Computed values

r2SCAN gives Cl_{i}⁰ in Cs3MnCl5 [I4/mcm] (36-atom cell) a largest displacement magnitude among host-lattice atoms of 1.488 angstrom. LDA gives P substituting for Sb in USb [Pm-3m] (1 in 16) a substitution energy E_sub of -0.80 eV. HSE06 predicts that MgLaZnIn (110) [F-43m] (7.7 Å film) has a computed band gap of 0.00 eV. HSE06 predicts that Ta_{Zr} in Hf3Zr3VBi2 [P31m] (1 in 9) (remark: doubtful: the cells may differ in a second way, such as a distortion that only some of them made, so their differences needn't come from the stated change) has a N(E) within ~0.4 eV of E_F of 0.512 states/eV per atom. In experiments on undoped GaAs (zincblende, F-43m), the band gap is 1.4 eV. HSE06 predicts that Te_{Ga} in wurtzite GaAs [P63mc] (1 in 18) (remark: doubtful) has a computed maximum bandgap in the neighbourhood of the Fermi energy of 0.246 eV. SOGGA predicts that the (100) surface of MnB [Cmcm] (8.7 Å film) has a N(E) within ~0.2 eV of E_F of 0.737 states/eV per atom, an electron spin polarization in an energy window around E_F of -17.91 % and a largest atomic spin magnetic moment of 3.136 Bohr magnetons. HSE06 predicts that Ta3V3RhNi [R3] has a bulk elastic modulus of 225 GPa. PBEsol gives LiBa4B3N6 [Im-3m] a reciprocal of the direction-averaged inverse hole effective mass of 0.824 m_0. PBEsol gives Au_{Co} in CoPd2Al3 [P4/mmm] (1 in 4) a substitution energy E_sub of 0.75 eV. r2SCAN predicts that orthorhombic PtGe (110) (4.7 Å film) has a N(E) within ~0.2 eV of E_F of 0.384 states/eV per atom. optB88-vdW gives Ba2Pt2Ga2SnPbGe2 [C2] a N(E) within ~0.4 eV of E_F of 0.385 states/eV per atom and a formation energy referenced to the Aem2 phases of BaPtGaSnGe and BaPtGaPbGe of 2.283 meV/atom. HSE06 gives La2ScAg (110) [P4mm] (5.0 Å film) (remark: doubtful: it includes the strain energy of another functional's geometry) a surface energy σ of 0.75 J/m^2. rVV10 gives Ca2FeO3Br [P4/nmm] (remark: not the ground state) a N(E) within ~0.4 eV of E_F of 0.407 states/eV per atom and a largest atomic spin magnetic moment of 3.301 Bohr magnetons. HSE06 predicts that Y4ScAg5 (101) [P4/mmm] (10.3 Å film) has a computed band gap of 0.00 eV. r2SCAN predicts that Sn_{Pd}⁰ in Pt6PdSn [P4/mmm] (32-atom cell) has a N(E) within ~0.4 eV of E_F of 0.892 states/eV per atom. r2SCAN predicts that IrCo (11-20) [P-6m2] (4.0 Å film) has a N(E) within ~0.2 eV of E_F of 0.998 states/eV per atom and an electron spin polarization in an energy window around E_F of -41.56 %. r2SCAN predicts that Sn3Si4C3 [P1] has a lattice constant a of 3.284 angstrom, a unit-cell parameter b of 5.078 angstrom and a unit-cell parameter c of 10.29 angstrom. PBEsol gives GdPdIn (10-10) [P-62m] (6.6 Å film) a WF of 3.10 eV. PBEsol gives CrMnAl (100) [I4mm] (5.7 Å film) (remark: doubtful: the cell's symmetry or starting geometry may have kept it from a lower structure) a magnetic moment of 0.16 Bohr magnetons per atom. r2SCAN predicts that Mg_{Cd} in ordered Cd0.25Zn0.75O [Pmn21] (1 in 4) has a lattice constant a of 6.612 angstrom, a unit-cell parameter b of 5.723 angstrom, a unit-cell parameter c of 5.301 angstrom, an average nearest-neighbor distance at the 4-coordinate dopant site of 1.990 angstrom and a relative change in volume per atom of -1.949 %. rev-vdW-DF2 predicts that a sheet of Hf2S3Se [P-3m1] (2 layers) has a cleavage energy of 0.31 J/m^2. r2SCAN predicts that Ni2AgSn [Ama2] has a ΔH_f of 0.08 eV/atom. PBEsol predicts that Na_{Zr} (site 1 of 2) in ordered Hf0.2Zr0.8Co [P4/mmm] (1 in 16) (remark: doubtful) has a total spin moment per cell of 11.38 Bohr magnetons and a largest atomic spin magnetic moment of 0.793 Bohr magnetons. BEEF-vdW predicts that Zn_{Tl} in BaTl2S2 [R-3m] (1 in 14) (remark: doubtful: it includes the strain energy of another functional's geometry) has a substitution energy E_sub of 1.11 eV. r²SCAN+SOC gives La2Cu2GeSn (11-20) [P-6m2] (4.4 Å film) an electron affinity χ of 3.39 eV. optB88-vdW predicts that V_{Mn}⁰ (site 1 of 4) in Ti3Mn8Al [P3m1] (36-atom cell, from the pure elements) (remark: doubtful: it includes the strain energy of another functional's geometry) has a formation enthalpy of 2.81 eV. AM05 gives Ge_{i}⁰ in Na2BeGeAs2 [P3m1] (54-atom cell) a computed maximum bandgap in the neighbourhood of the Fermi energy of 0.607 eV and a computed highest occupied to lowest unoccupied eigenvalue gap of 0.000 eV. r²SCAN+SOC predicts that Hf4Ru5Sn (101) [P4/mmm] (9.5 Å film) has a WF of 3.61 eV. OFR2 predicts that V_{Nb}⁰ (site 1 of 2) in TiNbN2 [P2/m] (24-atom cell) has a N(E) within ~0.4 eV of E_F of 0.377 states/eV per atom. HSE06 gives SrAuAl [Pnma] a N(E) within ~0.4 eV of E_F of 0.342 states/eV per atom. LDA gives Bi_{Mg} (site 1 of 3) in wadsleyite (Mg2SiO4) (1 in 8) a total spin moment per cell of 1.001 Bohr magnetons and a largest atomic spin magnetic moment of 0.452 Bohr magnetons. SOGGA predicts that a thin (110)-oriented layer of ordered GaP0.5As0.5 (about 10 Å thick) has an electron affinity χ of 4.18 eV.